Calculated properties

At the rev-vdW-DF2//r2SCAN+rVV10 level, the etch step (*Ge)2GeH2 → the surface without it + GeH2(g) (GeH2 leaving; once the site has reacted with 1 H2) on Ge(100)-(2×1), with one H on each dimer atom (1.28 nm² cell) (remark: r2SCAN+rVV10 missed its lab check on barriers; a lower path may exist; no saddle was found) shows a forward barrier height ΔE‡ of 3.32 eV.
At the HSE06-D3(BJ)//r2SCAN+rVV10 level, the reaction B(CH3)3(g) → B(CH3)2* + CH3* (dissociative adsorption; the two halves go to the two atoms of one dimer) at whichever two nearby dimer atoms give the lowest path (bare Si and bare Si) on (2×1) Si(001) at zero adsorbate coverage (periodic cell with a 2.36 nm² cross section) (remark: r2SCAN+rVV10 missed its lab check on barriers) shows an energy barrier relative to the adsorbed reactants of 0.20 eV, a transition-state energy relative to the separated reactants of -0.49 eV, a reverse activation energy of 1.70 eV and an overall ΔE‡ (greatest rise from any state to any that follows it) of 0.20 eV.
According to ωB97M-V//r2SCAN+rVV10 with a CCSD(T) cluster correction, the ligand transfer F* + GeCl4 → Cl* + GeFCl3, which hands Cl to a top Si atom (originally bonded to 3 O and 1 F) on amorphous-phase SiO2, θ(F) = 4.1 nm⁻² (lateral cell area of 1.45 nm²) (remark: r2SCAN+rVV10 missed its lab check on barriers; one patch of a glass that a learned potential made; the surface is metastable, as it has a lower form) has an activation barrier relative to the adsorbed state of 2.35 eV, a transition-state energy relative to the separated reactants of 1.78 eV, an activation energy of the reverse reaction, measured from the adsorbed products of 1.25 eV and an effective barrier including desorption, defined as the largest rise from any state to a later state of 2.35 eV.
At the HSE06-D3(BJ)//r2SCAN+rVV10 with a ωB97M-V cluster correction level, the etch step (*Ge)2(*SiH)Ge• + CHF3(g) → (*Ge)2(*SiH)GeF + CHF2(g) (the dangling bond taking F from CHF3) on (100)-oriented Si0.5Ge0.5 with a 2×1 surface whose dimer atoms each carry one H (periodic slab with a lateral area of 1.22 nm²) (remark: r2SCAN+rVV10 missed its lab check on barriers; one random arrangement of the alloy; semilocal DFT tends to lower or remove radicals' barriers) shows an activation barrier relative to the adsorbed reactants of 1.88 eV, a transition-state energy relative to the separated reactants of 1.71 eV, an activation energy of the reverse reaction starting from the adsorbed products of 1.17 eV and an overall reaction barrier, taken as the greatest climb from any state to a later one on the energy profile including desorption of 1.88 eV.
According to r2SCAN on r2SCAN+rVV10 geometries, the reaction Ta-N + H2 → Ta-H + H-N of one molecule with one Ta-N bond in Ta3N5 in the amorphous state (one representative bond of length 2.15 Å between the attacked Ta (bound to 6 N) and the departing N (bound to 4 Ta, at 77°, 103° and 163° to the bond)) (remark: barely checked against measurements; a learned potential made the glass; other bonds change too; probably about 0.2 eV too low, to judge by coupled cluster on molecules; the search is unsure in glasses with a metal; the attacked bond doesn't fully break) has an E_act with respect to the molecule's most favorable state next to the bond of 0.15 eV.
At the rev-vdW-DF2//r2SCAN+rVV10 level, the etch step SF6(g) → 3 F (each on 1 Al) + SF3 (near the surface, with no covalent bond to it), where the SF3 is held as a cation (SF6 breaking its S-F bond) on clean α-Al2O3(0001) (lateral cell area of 1.37 nm²) (remark: not checked against measurements; a spin crossing wasn't calculated; the saddle may be that of another motion) shows an activation barrier relative to the adsorbed state of 0.45 eV, a transition-state energy relative to the separated reactants of 0.13 eV, a reverse activation energy of 3.32 eV and an Ea,overall (largest rise from any state to a later one) of 0.45 eV.
At the RPBE//r2SCAN+rVV10 level, the ligand transfer F* + SiCl3(CH3) → Cl* + SiFCl2(CH3), which hands Cl to a top Si atom (originally bonded to 3 N and 1 F) on β-Si3N4(0001) with 6.0 F and 6.0 NH per nm² (1.50 nm² cell) (remark: r2SCAN+rVV10 missed its lab check on barriers) shows an activation barrier relative to the adsorbed state of 2.92 eV, a transition-state energy relative to the separated reactants of 3.14 eV, an activation energy of the reverse reaction, measured from the adsorbed products of 2.56 eV and an effective barrier including desorption, defined as the largest rise from any state to a later state of 3.14 eV.
According to HSE06-D3(BJ)//r2SCAN+rVV10, the reaction AsH3(g) → AsH2* + H* (dissociative adsorption; AsH2 goes to the Al atom and H to the As atom) at two bonded surface atoms (bare Al and bare As) on clean GaAs(110) (1.35 nm² cell) (remark: r2SCAN+rVV10 missed its lab check on barriers; a higher saddle may lie on the way) has an activation barrier relative to the adsorbed state of 1.18 eV, a transition-state energy relative to the separated reactants of 0.17 eV and a reverse activation energy of 0.68 eV.
At the HSE06-D3(BJ)//r2SCAN+rVV10 level, the reaction N-AlH2(NMe3)* + NH3 → N-AlH(NH2)(NMe3)* + H2 (co-reactant's ligand exchange; following N-H* + AlH3(NMe3) → N-AlH2(NMe3)* + H2; the grafted Al is bonded to one N and two NH2 of the surface) on (10-10) face of AlN with all outermost Al singly NH2-terminated and all outermost N singly H-terminated (periodic cell with a 0.93 nm² cross section) (remark: r2SCAN+rVV10 missed its lab check on barriers) shows an energy barrier relative to the adsorbed reactants of 0.73 eV, a transition-state energy relative to the separated reactants of 0.26 eV, a reverse barrier height measured from the adsorbed product state of 0.97 eV and an overall barrier for reaction and desorption, taken as the largest uphill energy difference from any earlier to any later state of 0.73 eV.
At the rev-vdW-DF2//r2SCAN+rVV10 level, the etch step Cl2(g) → Cl (on 1 O) + Cl (on 2 Ga), with the surface's O-Ga formed (Cl2 breaking its Cl-Cl bond) on bare β-Ga2O3(010) (1.37 nm² cell) (remark: not checked against measurements; the surface is metastable, as it has a lower form) shows an activation barrier relative to the adsorbed reactants of 0.09 eV, a transition-state energy relative to the separated reactants of -0.71 eV and a reverse activation energy of 0.69 eV.